{"formula": "Ca3Ni4Si4N3", "sg": "I4/mmm", "xc": "DFT (PBEsol)", "bulk modulus B [GPa]": 131}
{"formula": "Ta5Rh4Pd", "sg": "P4/mmm", "xc": "PET-OMat-S (machine-learned potential)", "bulk modulus B [GPa]": 219}
{"formula": "Hg2Zn3Se4Te", "sg": "R3m", "xc": "DFT (PBEsol)", "bulk modulus B [GPa]": 55}
{"formula": "Nb2WSi6 (niobium tungsten silicide)", "sg": "C222, no. 21", "xc": "HSEsol", "bulk modulus B [GPa]": 217}
{"formula": "Zr-Ru-In compound ZrRuIn", "sg": "Cmcm, no. 63", "xc": "PET-OMat-S (machine-learned potential)", "bulk modulus B [GPa]": 104}
{"formula": "Hg3SSe2", "sg": "Cc", "xc": "PET-OMat-S (machine-learned potential)", "bulk modulus B [GPa]": 43}
{"formula": "Ta3NbCo2Si4 (tantalum niobium cobalt silicide)", "sg": "C2, no. 5", "xc": "PET-OMat-S (machine-learned potential)", "bulk modulus B [GPa]": 215}
{"formula": "ZnTeO3", "sg": "Pnma, no. 62", "xc": "MACE-MPA-0 (machine-learned potential)", "bulk modulus B [GPa]": 98}
{"formula": "Co4P4TeSe3", "sg": "Pc, no. 7", "xc": "SevenNet-0 (machine-learned potential)", "bulk modulus B [GPa]": 116}
{"formula": "MgGeAsP", "sg": "I212121", "xc": "r2SCAN meta-GGA", "bulk modulus B [GPa]": 66}
{"formula": "Y6GeTe3Se2", "sg": "C2/m, no. 12", "xc": "DFT (PBEsol)", "bulk modulus B [GPa]": 72}
{"formula": "Co-Ni-Pt compound Co21Ni2Pt", "sg": "Immm, no. 71", "xc": "SevenNet-l3i5 (machine-learned potential)", "bulk modulus B [GPa]": 148}
{"formula": "Fe-Pd-Ni compound Fe3PdNi6", "sg": "P21/m, no. 11", "xc": "PET-OMat-S (machine-learned potential)", "bulk modulus B [GPa]": 173}
{"formula": "Al8Ga4PtPdY2", "sg": "I4/mmm, no. 139", "xc": "MACE-MPA-0 (machine-learned potential)", "bulk modulus B [GPa]": 93}
{"formula": "Hf2AlGe4 (hafnium aluminum germanide)", "sg": "P-4m2, no. 115", "xc": "PET-OMat-S (machine-learned potential)", "bulk modulus B [GPa]": 97}
{"formula": "Ru-Rh-Al compound RuRhAl2", "sg": "P4/mmm, no. 123", "xc": "DFT (PBEsol)", "remark": "doubtful: it relaxed to a cell whose proportions differ from the given one's by over 8%", "bulk modulus B [GPa]": 216}
{"formula": "Mg-Pd-Ag-Au compound Mg2Pd2Ag9Au3", "sg": "Amm2, no. 38", "xc": "EAM (force field)", "bulk modulus B [GPa]": 101}
{"formula": "Ca4TeSF4", "sg": "Cmmm, no. 65", "xc": "PET-MAD-S 1.6 (machine-learned potential)", "bulk modulus B [GPa]": 63}
{"formula": "Ta-Fe-Al-Ga compound Ta6FeAlGa", "sg": "P-6, no. 174", "xc": "SevenNet-l3i5 (machine-learned potential)", "bulk modulus B [GPa]": 162}
{"formula": "Nb2CoIrPb2", "sg": "P-4m2", "xc": "HSE06 hybrid DFT", "bulk modulus B [GPa]": 170}
{"formula": "In2Ga3P5 (indium gallium phosphide)", "sg": "C2, no. 5", "xc": "DFT (PBEsol)", "bulk modulus B [GPa]": 77}
{"formula": "Cd3Zn2Te5 (cadmium zinc telluride)", "sg": "I-4m2, no. 119", "xc": "bond-order (force field)", "bulk modulus B [GPa]": 44}
{"formula": "Al2S2Te", "sg": "I41md, no. 109", "xc": "PET-OMAD-S+D3(BJ) (machine-learned potential)", "bulk modulus B [GPa]": 29}
{"formula": "Y3MoC3 (yttrium molybdenum carbide)", "sg": "Cmcm, no. 63", "xc": "DFT (PBEsol)", "bulk modulus B [GPa]": 121}
{"formula": "Rh4Ni3PtGe4 (rhodium nickel platinum germanide)", "sg": "P-43m, no. 215", "xc": "PET-OMat-S (machine-learned potential)", "bulk modulus B [GPa]": 160}
{"formula": "Pd3AsSe", "sg": "C2/m, no. 12", "xc": "PET-OMAD-S (machine-learned potential)", "bulk modulus B [GPa]": 100}
{"formula": "Ga4SeS3", "sg": "Cm, no. 8", "xc": "DFT-LDA", "bulk modulus B [GPa]": 36}
{"formula": "Mg4ZnNi3O8 (magnesium zinc nickel oxide)", "sg": "P-6m2, no. 187", "xc": "rigid-ion Morse (force field)", "bulk modulus B [GPa]": 146}
{"formula": "Hf-Au compound HfAu", "sg": "Pmma, no. 51", "xc": "DFT (PBEsol)", "bulk modulus B [GPa]": 151}
{"formula": "Fe-Ni compound FeNi5", "sg": "P4/mmm, no. 123", "xc": "r2SCAN meta-GGA", "bulk modulus B [GPa]": 211}
{"formula": "Zr6Ru2LiZn3", "sg": "I4mm", "xc": "r2SCAN meta-GGA", "bulk modulus B [GPa]": 122}
{"formula": "KTlCl2 (potassium thallium chloride)", "sg": "Fm-3m, no. 225", "xc": "DFT (PBEsol)", "bulk modulus B [GPa]": 26}